With transition-state theory on rev-vdW-DF2//r²SCAN+rVV10 (no better than guessing on published processes), we obtain for the initial uptake of methoxo(methyl)bis(methylcyclopentadienyl)hafnium with no inhibitor on bare Cu(111) versus amorphous SiO2 with 4.1 OH per nm² (precursor at 10 Pa) (remark: this method missed its lab check on sticking probabilities; first steps on ideal surfaces, not a film's selectivity; one patch of a glass that a learned potential made; the limits are for a further step that takes 1 s or no time; the reference surface relaxed to a lower form; the slab has a lower form; this approach missed its lab check on selectivity; uptake on Cu(111) may be too high) a lower bound on the uptake rate on Cu(111) relative to that on SiO2 at 150 °C, as log10 of -11.7, a lower bound on the uptake rate on Cu(111) relative to that on SiO2 at 250 °C, as log10 of -10.0, a lower bound on the uptake rate on Cu(111) relative to that on SiO2 at 350 °C, as log10 of -8.3, an upper limit of log10(R_Cu(111)/R_SiO2) for uptake at 150 °C of -3.4, an upper limit of log10(R_Cu(111)/R_SiO2) for uptake at 250 °C of -3.3 and an upper limit of log10(R_Cu(111)/R_SiO2) for uptake at 350 °C of -2.7.